We ran PBEsol on tetragonal Al2BP2As (space group I-4m2, no. 119) (remark: doubtful) and found that its static dielectric constant is 12.

We ran optB86b-vdW on K3Bi3TeS2Se3 (space group Cm) and found that its volume is 30 Å³/atom.